Simulation summary

gaseous RhI(CO)3⁺, doublet, cation of: tricarbonyliodorhodium by ωB97X-D3(BJ) => zero-point energy 0.697 eV, lowest harmonic wavenumber 55 cm-1, highest harmonic wavenumber 2317 cm-1
gaseous AlH3(CO)⁻, doublet, anion of: carbonyltrihydridoaluminium by ωB97X-D3(BJ) => zero-point energy 0.691 eV, lowest harmonic wavenumber 119 cm-1, highest harmonic wavenumber 1866 cm-1
gaseous Cu(CO)⁺, singlet, cation of: carbonylcopper by ωB97X-D3(BJ) => zero-point energy 0.202 eV
gaseous Cu(OiPr)⁺, doublet, cation of: isopropoxocopper by ωB97X-D3(BJ) => zero-point energy 2.620 eV